Computed values

Compound; System; Method; Remark; Initial-state O 1s binding-energy shift (relative to its element's mean in the defect-free film) [eV]; Initial-state O 1s binding-energy shift (relative to the same atom without the defect) [eV]
InGaZnO4 (amorphous); "O atom (bonded to 4 In; 2.58 Å from the defect) at interstitial H (charge +1; as a hydroxyl; nearest metals In at 2.4 Å, In at 2.7 Å, Zn at 2.8 Å, Ga at 2.8 Å and In at 2.9 Å)"; DFT-r2SCAN; "not checked against measurements; a learned potential made the glass; without the cell's charged background, about 0.2 eV higher per unit of positive charge; with the core hole its sign may differ"; 0.31; 0.02